Simulation summary

## Hg3SiTe2F6 (C2/m, no. 12)
r2SCAN+rVV10 results
occupation n_5d per Hg atom: 9.9
mean energy of the filled mercury 5d states measured from the valence band edge: -5.63 eV
occupation n_3p per Si atom: 0.6
mean energy of the filled silicon 3p states measured from the valence band edge: -5.21 eV
occupation n_5s per Te atom: 1.9
mean energy of the filled tellurium 5s states measured from the valence band edge: -10.42 eV

## Ag6Ga2Al (P-1, no. 2)
r²SCAN results
R(450 nm): 73 %
R(550 nm): 74 %
R(633 nm): 75 %
R(650 nm): 75 %